HSE06 ΔSCF on r2SCAN geometries predicts that the carbon-zinc pair (C_{O}–Zn_{Al}) in α-Al2O3 (#167) (charge +1, atom: C with 2 O at 1.56 to 1.57 Å, 1 Zn at 2.01 Å and 2 Al at 2.02 to 2.16 Å, part of the defect) (remark: such values missed their lab check) has a core-level C 1s binding-energy shift (relative to C on Al's site at charge +1) of -5.84 eV.
HSE gives the lanthanum-nitrogen pair (La_{Hf}–N_{O}) in zircon-type HfSiO4 (most favourable atomic arrangement for each defect charge) (remark: not checked against measurements) a relaxation volume (charge 0) of 20.1 Å³.
r²SCAN predicts that the cadmium-silicon pair (Cd_{In}–Si_{In}) in ZB InP (charge 0, Cs symmetry, local vibrational mode: the 7th highest of 8 found about its light atoms, in a phonon gap) (remark: further local modes may be missing) has a share of the mode's kinetic energy (on the defect's Si) of 0.27, a share of the mode's kinetic energy (on a P 2.32 Å from the defect's Si, the higher in share of 2 such) of 0.20, a share of the mode's kinetic energy (on a P 2.32 Å from the defect's Si, the lower in share of 2 such) of 0.16, a share of the mode's kinetic energy (on a nearby In) of 0.06, a share of the mode's kinetic energy (on a P 2.31 Å from the defect's Si) of 0.04 and a share of the mode's kinetic energy (on a P 2.28 Å from the defect's Si) of 0.03.
LC-ωPBE-D3(BJ)/SMD//B3LYP-D4 predicts that the aqueous cleavage of the In-N bond of In(OH)2(H2O)-NHIn(OH)2(H2O) (a cluster model of InN) by H3PO4 (3 further explicit waters, etchant at 1 mol/L, a path on which the metal first binds the new group) (remark: this method missed its lab check; the metal has fewer neighbors than in many solids, so may react far more easily than its film; the metal may hold too few waters; ωB97M-V's barriers on metals are below measured ones; forms with a further bridge, which can be much lower, were left out) has a log10 of the Eyring rate per bond in s⁻¹ (25 °C, 1 mol/L of etchant) of -1.3.
transition-state theory with Eckart tunneling on r2SCAN-D4//ωB97X-D3(BJ) predicts that the gas-phase oxygen atom transfer (OAT) reaction of RhH(PF3)3 with N2O forming RhH(O)(PF3)3 and N2 (remark: the same calculation in ωB97M-V missed its lab check on rates; needs a change of spin, so may be far slower; a far lower saddle may exist) has a log10 of the rate constant in cm³ molecule⁻¹ s⁻¹ (100 °C, singlet path, high-pressure limit) of -35.4, a log10 of the rate constant in cm³ molecule⁻¹ s⁻¹ (200 °C, singlet path, high-pressure limit) of -30.7, a log10 of the rate constant in cm³ molecule⁻¹ s⁻¹ (300 °C, singlet path, high-pressure limit) of -27.6 and a log10 of the rate constant in cm³ molecule⁻¹ s⁻¹ (400 °C, singlet path, high-pressure limit) of -25.3.
r2SCAN molecular dynamics gives the recoil ejection of N from the surface of β-Si3N4(0001) with 6.0 Cl and 6.0 NH per nm² (kick along the outward normal to the N atom, which has 3 N-Si bonds to the surface and lies 1.73 Å below the highest atom, 1.50 nm² cell at 0 K) (remark: not checked against measurements) an outward kinetic energy left to the N once it has escaped (estimated after a recoil of 13.82 eV) of 0.21 eV and an outward kinetic energy left to the N once it has escaped (estimated after a recoil of 15.63 eV) of 2.71 eV.
r2SCAN ΔSCF on r2SCAN+rVV10 geometries predicts that an N atom (bonded to 2 C and Si, and to Hf of the surface) of intact adsorbed SiH2(NMe2)2 on amorphous HfO2 with 6.7 OH per nm² (coverage 0.84 per nm²) (remark: not checked against measurements; one small patch, and a learned potential made the glass) has a core-level N 1s binding-energy shift (relative to N bonded to 2 C and Si in gaseous SiH2(NMe2)2) of -0.45 eV, an initial-state part of the N 1s shift (relative to N bonded to 2 C and Si in gaseous SiH2(NMe2)2) of 0.93 eV and a final-state (screening) part of the N 1s shift (relative to N bonded to 2 C and Si in gaseous SiH2(NMe2)2) of -1.38 eV.
GGA-PBEsol gives the band of the Si-O stretch of OH bonded to Si (mixed with the bend of OH bonded to Si; motion of the slab's own bonds; 6 modes per cell) at the reacting site before the step O-H* + SiMe3(NMe2) → O-SiMe3* + HNMe2 on α-cristobalite SiO2(101) with a single-silanol density of 4.9 nm⁻² (A_cell = 1.6 nm²) (remark: not checked against measurements) an infrared intensity (per cell, field normal to the surface) of 400 km/mol.
RPBE//rev-vdW-DF2 predicts that adsorbed SiI2 on the silicon-terminated (210) surface of HfSi (indexed with b < c < a) (remark: the same calculation in rev-vdW-DF2 missed its lab check) has an adsorption energy (negative if bound) of -2.14 eV and a formation energy (against HI(g), SiH4(g) and H2(g)) of -2.17 eV.
HSE predicts that the aluminum-fluorine pair (Al_{Ti}–F_{O}) in tetragonal SrTiO3 (charge +1, spin 1/2, on the O site with 4 Sr and 2 Ti at a mean 2.49 Å, about C1 symmetry, nucleus: O with 2 Ti at 1.94 to 1.99 Å and 3 Sr at 2.62 to 2.83 Å, 2.83 Å from the atom with the most spin) (remark: some of the distortion may be the host's own) has an isotropic ¹⁷O hyperfine coupling a of -6.00 MHz, an axial ¹⁷O hyperfine coupling b (A∥ = a + 2b) of -5.48 MHz, a quadrupole coupling eQVzz/h of ¹⁷O of -1.37 MHz, a field-gradient asymmetry η of 0.68, a net spin on the atom (in its Voronoi cell) of 0.031 electrons and a net s spin on the atom (in its PAW sphere) of 0.001 electrons.
HISS predicts that W on Si's site near the interface of SiO2 on Si(001) (model 3) (distance to interface 2 = 1.4 Å, in a-SiO2, O coordination number 4) (remark: one site in one model; includes a wider rearrangement of the stack; the same calculation in HSE06 missed its lab check) has an effective correlation energy U (charge 0) of 1.90 eV.
r²SCAN gives a Ga atom (bonded to 4 O; to 5 O without the defect; 2.43 Å from the defect) at an O vacancy (charge 0; the missing O was bonded to 2 Ga and 1 Zn; nearest metals Ga at 1.3 Å, Zn at 1.8 Å, Ga at 2.4 Å, Ga at 2.9 Å and Zn at 3.5 Å) in amorphous GaZnO_x (Ga/Zn = 5/1) (remark: such values missed their lab check; a learned potential made the glass; the sign means little, as η is near 1) a quadrupole coupling C_Q of ⁷¹Ga of -16.4 MHz and a field-gradient asymmetry η of 0.93.